DFT results

## H–Si(111) (one Si–H bond per surface Si), band of the Si-H stretch of SiH bonded to three Si (the lower in wavenumber of 2 such; 2 modes per cell) at the reacting site after the step Si-H* + Hf(NEtMe)4 → Si-Hf(NEtMe)3* + HNEtMe, 1.2 nm² cell
rev-vdW-DF2 results
remark: the product may have lower forms
harmonic wavenumber (intensity-weighted mean): 2043 cm-1